First-principles data

1. β-Si3N4 (space group P63/m), interstitial Au, net spin 0 μB at charge +1 and 1 μB at charge 0: DD-r2SCAN (remark: such values missed their lab check) relaxation energy (charge +1, from the geometry of charge 0) 0.94 eV, Huang Rhys factor (charge +1, from the geometry of charge 0) 14, effective phonon energy (charge +1, along the +1/0 configuration coordinate) 60 meV, relaxation energy (charge 0, from the geometry of charge +1) 1.01 eV, Huang Rhys factor (charge 0, from the geometry of charge +1) 15, effective phonon energy (charge 0, along the +1/0 configuration coordinate) 60 meV
2. amorphous In-Ga-O with In:Ga = 3:1, In atom (bonded to 5 O and 1 H; to 6 O without the defect; 2.03 Å from the defect) at an O vacancy holding one H (charge +1; as H on metal; the missing O was bonded to 3 In and 1 Ga; nearest metals Ga at 1.7 Å, In at 2.2 Å, In at 2.5 Å, Ga at 3.3 Å and In at 3.4 Å): r²SCAN (remark: such values missed their lab check, which had only other elements; a learned potential made the glass) quadrupole coupling C_Q of ¹¹⁵In 146 MHz, field-gradient asymmetry η 0.63
3. Pca2_1 ZrO2 (111) slab in vacuum (4 cation layers), polar c axis, bare surfaces: one-shot HSE06 on r2SCAN+rVV10 orbitals and geometries (remark: not checked against measurements; includes the effect of the field from its faces' net charge) excess energy per surface area (mean of both faces, relative to the crystal) 1.219 J/m², energy relative to the bulk monoclinic (P21/c) phase 497.5 meV per cation
4. single Rh atom on free-standing graphene with a V_C monovacancy, 2% biaxial tensile strain, adsorbed state, relaxed: r2SCAN+rVV10 (remark: this method missed its lab check) distance from the sheet's mid-plane 1.13 Å
5. a-SiBCN (8 at.% H, Si28B24N54C8H10 supercell), reaction B-C + H2 → B-H + H-C of one molecule with one B-C bond, at one representative 1.57 Å B–C bond, attacked B coordinated by 2 N and 1 C, leaving C by 2 B and 2 Si at 108°, 113° and 114° to that bond: transition-state theory on r2SCAN+rVV10 (remark: not checked against measurements; the glass is a bond-switching model; other bonds change too; no tunnelling or back reaction) log10 of the prefactor in s⁻¹ (including the zero-point term, 25 °C) 12.7, log10 of the prefactor in s⁻¹ (including the zero-point term, 400 °C) 12.7, log10 of the prefactor in s⁻¹ (including the zero-point term, 900 °C) 12.6
6. Pca2_1 HfO2 (100) slab in vacuum (6 cation layers), polar axis: c, in-plane lattice: relaxed, reference area: as cut, adsorbates: none: r2SCAN on r2SCAN+rVV10 geometries (remark: not checked against measurements) energy of the crystal that it was cut from relative to the bulk monoclinic (P21/c) phase 61.7 meV per cation
7. lone Mo adatom on an Ti-doped Mo(110) surface (1/4 of top-layer sites substituted): transition-state theory on r2SCAN+rVV10 (remark: not checked against measurements; the added element's arrangement is assumed) rate per path of hopping in the easiest direction (25 °C) 1.2e-07 s⁻¹, rate per path of hopping in the easiest direction (100 °C) 0.00094 s⁻¹, rate per path of hopping in the easiest direction (250 °C) 25 s⁻¹, rate per path of hopping in the easiest direction (400 °C) 7000 s⁻¹
8. Ir(111)-(2×2) with 0.25 ML of O in fcc sites, C atom (in C9H15Pt; bonded to 3 H and Pt; 5.4 Å above the adsorbate-free surface's top heavy atom) of the adsorbed product of the step Pt(MeCp)Me3 → C9H15Pt* + H* (Pt(MeCp)Me3 dissociates at a C-H bond of the ring's methyl), θ = 0.98 nm⁻²: r2SCAN ΔSCF on r2SCAN+rVV10 geometries (remark: not checked against measurements; the product may have lower forms; a charge-transfer final state, so the main line may lie higher) core-level C 1s binding-energy shift (relative to C bonded to 3 H and Pt in gaseous Pt(MeCp)Me3, after adding the adsorbate-free surface's work function) 0.52 eV, final-state (screening) part of the C 1s shift (relative to C bonded to 3 H and Pt in gaseous Pt(MeCp)Me3, after adding the adsorbate-free surface's work function) -1.81 eV
9. amorphous In-Ga-Zn-O (In:Ga:Zn = 5:1:6), In atom (bonded to 5 O; 3.71 Å from the defect) at interstitial H (charge -1; as a hydroxyl; nearest metals Zn at 2.5 Å, In at 2.6 Å, In at 2.6 Å, Ga at 2.7 Å and Zn at 2.9 Å): r²SCAN (remark: such values missed their lab check, which had only other elements; a learned potential made the glass; it may ionize in a larger cell; metals trap two of the electrons, and in HSE06 such forms are almost never as stable as charge +1; the sign means little, as η is near 1) quadrupole coupling C_Q of ¹¹⁵In -158 MHz, field-gradient asymmetry η 0.90
10. extra Au atom on the surface of free-standing pentagonal monolayer PdS2: rev-vdW-DF2 (remark: such values missed their lab check) transition level above valence band (+1/0) -0.06 eV, transition level below conduction band (+1/0) 1.36 eV, transition level relative to the vacuum level (+1/0) -5.84 eV, transition level above valence band (0/-1) 0.97 eV, transition level below conduction band (0/-1) 0.33 eV, transition level relative to the vacuum level (0/-1) -4.81 eV
11. As2Se3 (space group C2/m), interstitial Ta: HSE (remark: the guest may have taken a host atom's site) distance from the Ta atom to its nearest neighbour, Se (charge +3) 2.50 Å
12. 4H-SiC (space group P6₃mc) with 0.781% of the Si atoms replaced by Al (3.8×10²⁰ cm⁻³), uncharged dopants in a regular array, each on a hexagonal site next to 4 carbon atoms, r2SCAN lattice as before doping, 3m symmetry at the dopant, SOC ignored: TASK on r2SCAN geometries (remark: not checked against measurements; another form is close in energy, and other methods may prefer it) dopant scattering potential for holes (rms matrix element times cell volume, between states 0.31 Å⁻¹ apart and 0.06 eV from the band edge) 87 eV Å³
13. amorphous Ga-Zn oxide (Ga:Zn = 1:1), O atom (neighbours Ga at 1.94 Å (which has 4 O), Zn at 2.05 Å (4 O), Zn at 2.09 Å (5 O), Zn at 2.10 Å (5 O)), defect-free, quenched sample 1: r²SCAN (remark: not checked against measurements; a learned potential made the glass) initial-state O 1s binding-energy shift (relative to its element's mean in the defect-free film) 0.17 eV
14. La2PI2 (space group P-3m1), r2SCAN structure: GGA-PBEsol (remark: without dispersion, so weakly bound layers or chains may lie too far apart) mean Fermi velocity 4.94 ×10⁵ m/s
15. amorphous Ga-Zn-O with Ga:Zn = 2:1, O atom (bonded to 2 Ga and 1 Zn at 1.83 to 1.98 Å) (the higher in coupling of 2 such), non-defective cell, melt-quench realization 2: r2SCAN with semicore states (remark: such values missed their lab check; a learned potential made the glass) quadrupole coupling C_Q of ¹⁷O 5.44 MHz
16. titanium–tantalum neutral-atom pair in isolation, best candidate found for the electronic ground state: scalar-relativistic r2SCAN highest occupied orbital energy (0.3 Å apart) -4.49 eV, highest occupied orbital energy (0.35 Å apart) -5.23 eV, highest occupied orbital energy (0.4 Å apart) -5.14 eV, highest occupied orbital energy (0.45 Å apart) -5.03 eV, highest occupied orbital energy (0.5 Å apart) -4.91 eV, highest occupied orbital energy (0.6 Å apart) -4.62 eV
17. low-cristobalite SiO2(101) (single-silanol coverage: 4.9 nm⁻²), band of the O-H stretch of weakly hydrogen-bonded OH bonded to Si (the lower in wavenumber of 2 such; one mode per cell) at the reacting site after the step O-H* + MoOCl4 → O-MoOCl3* + HCl, computational cell 1.6 nm² in area: rev-vdW-DF2 (remark: such values missed their lab check in r2SCAN+rVV10; the product may have lower forms) harmonic wavenumber 3521 cm-1
18. Co(0001) with adsorbed CH3CH(CH3)NC(CH3)(O)NCH(CH3)CH3: rev-vdW-DF2 shortest bond from adsorbate N to surface Co 2.02 Å, shortest bond from adsorbate O to surface Co 2.02 Å, longest C-C bond length within the adsorbate 1.53 Å, longest C-N bond length within the adsorbate 1.49 Å, C-O bond length within the adsorbate 1.47 Å
19. pristine ruthenium (0001) substrate, F atom (bonded to Si; one of 2 alike) of intact adsorbed SiF2, θ = 0.99 nm⁻²: r2SCAN ΔSCF on r2SCAN+rVV10 geometries (remark: not checked against measurements) core-level F 1s binding-energy shift (relative to F bonded to Si in gaseous SiF2, after adding the adsorbate-free surface's work function) -3.04 eV, initial-state part of the F 1s shift (relative to F bonded to Si in gaseous SiF2, after adding the adsorbate-free surface's work function) -0.43 eV, final-state (screening) part of the F 1s shift (relative to F bonded to Si in gaseous SiF2, after adding the adsorbate-free surface's work function) -2.61 eV
20. H2SO4-assisted Si(NH2)3-N(SiH3)2 + H2O reaction (aqueous Si–N cleavage, silicon nitride cluster model), associative mechanism, 3 additional explicit waters, preformed etchant complex at 1 mol/L: ωB97M-V/SMD//B3LYP-D4 (remark: this method missed its lab check) electronic energy of the third intermediate relative to the separated reactants (adduct) -127.2 kJ/mol, electronic energy of the fourth transition state relative to the separated reactants (Si-N breaks) -109.8 kJ/mol, electronic energy of the product complex relative to the separated reactants -212.7 kJ/mol
21. 4H-SiC(0001) slab whose top-layer Si atoms are each capped with a single F, etch step (*C)3SiF + H(g) → (*C)2SiHF + *C• (H• breaking the Si-C back bond, from the Si side), simulation box with 0.98 nm² in-plane area: rev-vdW-DF2//r2SCAN+rVV10 (remark: not checked against measurements; on the hexagonally stacked one of this polytype's two terraces) adsorption energy before reaction (negative if bound) -0.04 eV, reaction energy (from the separated reactants to the product) 0.77 eV
22. NiSi2 (space group Fm-3m), free-standing 1.79 nm thick (100) film, 13 atomic layers, both faces Si-terminated, 300 K, current along [011]: RPBE on rescaled r2SCAN geometries (remark: not checked against measurements) ballistic conductance per width 16.1 G₀/nm, ballistic conductance per cross-sectional area 0.682 ×10¹⁵ S/m², ratio to the bulk's ballistic conductance per area 1.14, ratio to the bulk's conductivity (at the same constant relaxation time) 1.11
23. ruthenium monoaluminide (space group No. 221), Pt substituting for Al at the unstable stacking fault for [001] slip on the (110) plane: r²SCAN (remark: this method probably overstates the magnetism) Bader charge of Pt (on the site nearest the fault plane) -0.62 e, distance from Pt to its nearest atom (on the site nearest the fault plane) 2.475 Å, Bader charge of Pt (far from the fault) -0.66 e, distance from Pt to its nearest atom (far from the fault) 2.611 Å
24. hydrogen–tungsten neutral-atom pair in isolation, energies in the center-of-mass system, classical scattering by the repulsive branch of the lowest state identified: scalar-relativistic MP2 (remark: not checked against measurements; less sure, as one determinant describes the pair poorly) momentum-transfer cross section (at 300 eV) 0.579 Å², momentum-transfer cross section (at 1000 eV) 0.225 Å², momentum-transfer cross section (at 3000 eV) 0.0833 Å²